Simulation summary

r2SCAN+rVV10 predicts that an isolated slab with 6 metal-atom layers built from bulk ferroelectric Pca21 Hf$_{0.5}$Zr$_{0.5}$O$_2$ in the (001) orientation (polar axis c, Hf and Zr in alternate planes, with 2 × (O replaced by NH) on each face per 26 Å² cell, faces named by its polarization as cut) (remark: not checked against measurements; the film left that phase as it relaxed, and what it became depends on the search; sensitive to the arrangement of H; the k-mesh can miss a band edge) has an ionization potential E$_{vac}$ − E$_{VBM}$ at the positively polarized surface of 5.46 eV, an IP on the negative side of the polarization of 5.46 eV, an electron affinity (positive polarization face) of 1.84 eV, a P− surface electron affinity of 1.84 eV and a calculated band gap (counting any surface states) of 3.62 eV.